DFT results

compound & system & functional & remark & result \\
\hline
hydroxylated monoclinic ZrO2(-111), with 4.5 bridging OH per nm² & reaction Mo(cht)(CO)3 → Mo(cht)(CO)2* + CO (Mo(cht)(CO)3 = tricarbonyl(cycloheptatriene)molybdenum), 1.33 nm² cell & HSE06-D3(BJ)//r2SCAN+rVV10 & r2SCAN+rVV10 missed its lab check on barriers; a lower, reacted state exists; includes a rearrangement of the surface; the saddle may be that of another motion & activation barrier from the adsorbed state 1.92 eV \\
clean Mo(110) & reaction MoCl5 → MoCl4* + Cl* at a full inhibitor layer of FC6H4NH2 (bound by FC6H4NH2 → C6H5NF* + ½ H2; 2.6 per nm²), less one molecule per cell,, 1.54 nm² supercell & r2SCAN+rVV10 & not checked against measurements; its electronic state is in doubt & activation barrier from the adsorbed state 0.13 eV \\
aminated (001) facet of monoclinic HfO$_{2}$ with bridge sites occupied by NH$_{2}$ at 3.8 groups/nm² and OH at 3.8 groups/nm² & reaction N-H* + Hf(NMe2)4 → N-Hf(NMe2)3* + HNMe2 (Hf(NMe2)4 = tetrakis(dimethylamido)hafnium), 1.06 nm² supercell & optB88-vdW//r2SCAN+rVV10 & r2SCAN+rVV10 missed its lab check on barriers; crowded by its periodic images; the slab has a lower form & activation barrier from the adsorbed state 0.63 eV \\
methylated amorphous SiO2 (a model of SiOCH), with 2.8 Si-CH3 and 1.4 OH per nm², carrying the product of O-H* + Ru(acac)2(CO)2 → O-Ru(acac)(CO)2* + Hacac & reaction Ru(acac)(CO)2* + H2 → RuH(CO)2* + Hacac, 1.45 nm² supercell & HSE06-D3(BJ)//r2SCAN+rVV10 & not checked against measurements; one patch of a glass that a learned potential made; the slab may have a lower form & activation barrier from the adsorbed state 0.83 eV; TS energy relative to separated reactants 0.44 eV; ΔE$_{rxn}$ (separated reactants → adsorbed products) -0.85 eV; ΔE$_{rxn}$ (separated reactants → separated products) 0.63 eV; energy of the separated products relative to the separated reactants, with surface annealing 0.47 eV; energy required to desorb the gaseous product 1.48 eV \\
β-Si3N4(0001) with 6.0 OH and 6.0 NH per nm², carrying the product of O-H* + Ru(cymene)(chd) → O-Ru(cymene)(chd·H)* & reaction Ru(cymene)(chd·H)* + H2 → Ru(chd·H)(H2)* + cymene, 1.50 nm² supercell & rev-vdW-DF2//r2SCAN+rVV10 & not checked against measurements; a lower path may exist; from a constrained structure, not a true saddle; the slab has a lower form & activation barrier from the adsorbed state 1.63 eV; TS energy relative to separated reactants 1.54 eV \\
clean Co(0001) & reaction [C2H3O2]* + CoCp2 → C5H5* + [C2H3O2]Co(C5H5)* (CoCp2 = bis(cyclopentadienyl)cobalt) at a full inhibitor layer of acetic acid (bound by AcOH → C2H3O2* + ½ H2; 6.8 per nm²), less one molecule per cell,, 1.47 nm² supercell & rev-vdW-DF2//r2SCAN+rVV10 & not checked against measurements; an unconfirmed saddle; its electronic state is in doubt & activation barrier from the adsorbed state 1.77 eV \\
amorphous Ta2O5 with 4.7 OH per nm², carrying the product of O-H* + Ru(dmpd)2 → O-Ru(dmpd)* + Hdmpd & reaction Ru(dmpd)* + H2 → RuH(dmpd)* + H* (with that H on an atom that held the fragment), 1.27 nm² cell & r2SCAN+rVV10 & not checked against measurements; a lower path may exist; an unconfirmed saddle; one patch of a glass that a learned potential made; the adsorbed and transition states count from slightly different forms of the surface; the precursor's own reaction is doubtful; the slab has a lower form & activation barrier from the adsorbed state 1.12 eV \\
native oxide of molybdenum, modeled as amorphous MoO$_{3}$ with 4.1 OH per nm² & reaction MoCl5 → MoCl4* + Cl* at a full inhibitor layer of bis(dimethylamino)dimethylsilane (bound by SiMe2(NMe2)2 + H* → SiC4H12N* + C2H7N; 2.0 per nm²), 1.46 nm² supercell & rev-vdW-DF2//r2SCAN+rVV10 & not checked against measurements; a structure isn't fully relaxed; an unconfirmed saddle; one patch of a glass that a learned potential made & activation barrier from the adsorbed state 0.10 eV \\